DFT results

According to HSE06@PBE, W<sub>2</sub>MoS<sub>3</sub>Se<sub>3</sub> in Cm has a theoretical smallest direct gap of 2.137 eV. According to PBEsol, mercury on the potassium site (HgK) in perovskite potassium trifluoromagnesate in Pm-3m (1/7 substitution) has a total spin magnetic moment of the cell of 1 Bohr magnetons and a maximum spin magnetic moment on a single atom of 0.406 Bohr magnetons. At the r2SCAN level, the (010) surface of Al4P3As in Cm (3.9 Å film) shows an E<sub>vac</sub> − E<sub>VBM</sub> of 6.21 eV. According to PBE, the indium gallium sulfide InGaS<sub>3</sub> in R32 (remark: doubtful: it includes the strain energy of another functional's geometry) has a formation enthalpy of -0.50 eV per atom. At the r2SCAN level, a (010)-oriented surface of tin silicide SnSi<sub>2</sub> in Imm2 (H-terminated 18.6 Å slab) shows an E<sub>vac</sub> − E<sub>VBM</sub> of 4.58 eV. At the r2SCAN level, intermetallic Ba<sub>3</sub>Ca in P6<sub>3</sub>/mmc shows a near-Fermi-level density of states (DOS, window half-width ≈ 0.4 eV) of 1.661 states/eV per atom. According to r2SCAN, a neutral vacant barium site (VBa) (site 2 of 2) in barium strontium titanium oxide Ba<sub>2</sub>SrTi<sub>3</sub>O<sub>9</sub> in P4mm (supercell size: 30 atoms) has a total spin magnetic moment of the cell of 1.931 Bohr magnetons and a maximum spin magnetic moment on a single atom of 0.157 Bohr magnetons. According to PBE, a (010)-oriented surface of iridium tungsten oxide IrWO<sub>5</sub> in Amm2 (t<sub>film</sub> = 5.9 Å) (remark: doubtful: it includes the strain energy of another functional's geometry) has a surface energy σ of 0.85 J m-2. At the PBE level, oxygen on the fluorine site (OF) (1-fold site) in thallium tetrafluoroaluminate in P4/mmm (3.12% O doping) shows a total spin magnetic moment of the cell of 1 Bohr magnetons and a maximum spin magnetic moment on a single atom of 0.355 Bohr magnetons. At the PBE level, Mg<sub>2</sub>GeSiN<sub>4</sub> in Pc (remark: doubtful: it includes the strain energy of another functional's geometry) shows a formation enthalpy of -0.95 eV per atom. At the PBE level, carbon on the nitrogen site (CN) (next to 4 Si) in GeSi<sub>5</sub>N<sub>8</sub> in R-3m (6.25% C doping) (remark: doubtful) shows a total spin magnetic moment of the cell of 0.120 Bohr magnetons and a maximum spin magnetic moment on a single atom of 0.024 Bohr magnetons. In experiments on CaF2 (Fm-3m), the ionisation energy is 11.96 eV (printed as work function, counted from valence band top). According to PBEsol, a (111)-oriented surface of α-calcium difluoride (t<sub>film</sub> = 15.7 Å) has an E<sub>vac</sub> − E<sub>VBM</sub> of 8.10 eV.